Simulation summary

formula  system  theory  remark  reaction energy with each species adsorbed separately [eV]
reaction Ru(cod)(CO)3* + O* → Ru(CO)3* + cyclo[CH(O)CH2CH2CHCHCH2CH2CH]* on Ru(0001)  cod: 1,5-cyclooctadiene  RPBE//rev-vdW-DF2  this method puts whole depositions too far uphill; a ligand is bound by another atom than usual  0.91
MoOI(ads) → MoI(ads) + O(ads) on the Mo(321) surface  -  RPBE//rev-vdW-DF2  this method puts whole depositions too far uphill  0.01